According to r2SCAN+rVV10//rev-vdW-DF2, the reaction CH3CH2I* → CH3CHI* + H* on Ru(0001) precovered with 1.3 COD per nm² (1.59 nm² cell, cod: 1,5-cyclooctadiene) (remark: the same calculation in rev-vdW-DF2 missed its lab check on clean surfaces' barriers; a lower path, on which other bonds change too, may exist; any barrier to entering the layer is left out; a reactant or product has no intact minimum; further bonds break past the saddle) has an energy of the transition state relative to the gas-phase reactant of -0.52 eV. According to r2SCAN ΔSCF on HSE06 geometries, an O atom (bonded to 3 Hf at 2.01 to 2.09 Å; 2.4 Å from the defect's centre; 3.3 Å into the monoclinic HfO2 from the interface) at an O vacancy (charge 0; 2.5 Å into the monoclinic HfO2 from the interface) in a stack of monoclinic HfO2(001) on amorphous SiO2 (remark: atoms' shifts narrowly missed their lab check; one small model of the interface) has a core-level O 1s binding-energy shift (relative to the mean line inside the monoclinic HfO2 without the defect) of -0.23 eV. According to ωB97M-V//r2SCAN+rVV10, the reaction H2O(g) + Cl* → OH* + HCl(g) (exchange with a surface group; the molecule's H atom bonds to the surface group's Cl atom, and the rest of the molecule stays on the surface) at a surface Al atom on AlN (10-10) surface, otherwise clean (a neighbouring N bears H, 1.23 nm² cell) (remark: not checked against measurements; a barrierless path may exist; the saddle may be that of another motion) has an activation barrier (from the adsorbed state) of 0.14 eV, a transition-state energy (relative to the separated reactants) of 0.29 eV, a reverse barrier (from the adsorbed products) of 0.37 eV and an overall barrier (largest rise from any state to a later one, desorption included) of 0.77 eV. According to HSE06 on r2SCAN geometries, an In atom (bonded to 5 O at 2.07 to 2.24 Å) in indium zinc oxide (amorphous, 5 In per 1 Zn) (defect-free, quenched sample 6) (remark: such values missed their lab check, which had only other elements; a learned potential made the glass) has a quadrupole coupling C_Q of ¹¹⁵In of 339 MHz. According to PBE0-D3(BJ) on r2SCAN+rVV10 geometries, the reaction Al-O + HBr → Al-Br + H-O of one molecule with one Al-O bond in Al3O3N in the amorphous state (at one 1.79 Å bond picked as typical, with the attacked Al bonded to 2 O and 2 N, and the leaving O to 3 Al at angles of 119° and 139° to the bond) (remark: a learned potential made the glass) has a computed gap of the cell at Γ (before the molecule comes) of 5.47 eV. At the LDA on r2SCAN+rVV10 geometries level, a shorted capacitor of polar (Pca21) Hf0.5Zr0.5O2 (001) between Mo(110) electrodes (8 cation planes thick, ordered alloy, bcc Mo strained to fit the film, abrupt single-domain model, polarization counted from cubic fluorite, with Ti in place of all the outermost cations at its top interface) (remark: not checked against measurements; such voltages were far off in lab checks, mostly with the wrong sign) shows a built-in voltage (top electron barrier minus bottom, at zero displacement field) of 0.08 V. According to PBEsol ΔSCF on r2SCAN geometries, the complex formed by Ag incorporated on the Zn sublattice and Si incorporated on the Zn sublattice in ZnO (charge +1, atom: Si with 4 O at 1.63 to 1.67 Å, part of the defect) (remark: such values missed their lab check; the frozen core may make Si's shifts 10 to 20% too large) has a core-level Si 2p binding-energy shift (relative to Si on Zn's site at charge +2) of -0.48 eV. At the DFT (LDA) level, an antiparallel bilayer of GaSe-type AlSe on GaSe in AbbA BaaB stacking (sites lettered from the bottom, anions in capitals, strained to a common lattice) (remark: not checked against measurements) shows a valence band maximum relative to the vacuum above of -5.681 eV and a conduction band minimum relative to the vacuum above of -4.167 eV. At the DFT-r2SCAN level, vacancy-assisted Zr migration in Al2Au (Fm-3m) (on Al's site, paired with a vacancy of Al, rich limits set by the pure elements or spontaneous vacancies, ignoring other compounds) (remark: this method missed its lab check; diffusion in real samples may be far faster) shows an activation energy of diffusion with equilibrium vacancies (Au-rich) of 1.97 eV and an activation energy of diffusion with equilibrium vacancies (Al-rich) of 2.70 eV. At the r2SCAN with HSE06 band edges level, Li on Ta's site in Ta3N5 (Cmcm) (on the 4c site with 6 N neighbours at a mean 2.08 Å) (remark: a charge may not be stable) shows a transition level above valence band (+2/+1) of 1.06 eV, a transition level below conduction band (+2/+1) of 1.21 eV, a transition level above valence band (+1/-4) of 1.29 eV and a transition level below conduction band (+1/-4) of 0.98 eV. According to ωB97M-V//r2SCAN+rVV10, the reaction AlBr2* + F* + HBr(g) → AlBr3* + HF(g) at a top Al atom (originally bonded to 6 F) on α-AlF3(01-12) at its sixfold site (1.92 nm² cell) (remark: not checked against measurements; a state may be metastable) has a reaction energy of the ligand's uptake of 1.75 eV. According to RPBE, an isolated Ti adatom on θ-TaN (0001) whose next N sites are all taken by NH (remark: the same calculation in r2SCAN+rVV10 missed its lab check on barriers; it has partly or wholly broken a bond of the surface; an idealized termination) has a hopping diffusion barrier in the easiest direction of 1.578 eV.